Computed values

According to transition-state theory on rev-vdW-DF2//r2SCAN+rVV10, HfCl4 adsorbed on a full inhibitor layer of aniline (bound by aniline + OH* → C6H6N* + H2O; 3.9 per nm²) on amorphous Ta2O5 with 4.7 OH per 100 Å² of surface (1.27 nm² cell) (remark: not checked against measurements; one patch of a glass that a learned potential made; the slab has a lower form; with estimated vibrations) has an activation energy for molecular desorption from the Arrhenius equation at 250 °C of 0.51 eV, a log10 k_des (k_des in s⁻¹) for desorption of the intact molecule at 150 °C of 11.4 and a log10 k_des (k_des in s⁻¹) for desorption of the intact molecule at 250 °C of 12.6.